{"formula": "Pd(111) on YF3(010) (β-YF3 structure)", "xc": "r2SCAN+rVV10", "remark": "this method failed a lab check: a work of adhesion's change between two substrates", "work of separation [J/m²]": 0.50, "work of adhesion (capped at twice the metal surface energy) [J/m²]": 0.50, "contact angle (CA) [degrees]": 137}